vdW-DF2 run on Si(nPr)(OMe)3 adsorbed on bare TiN(100), coverage 0.56 per nm², intact finished: shortest O-Ti bond length between adsorbate and surface = 2.11 Å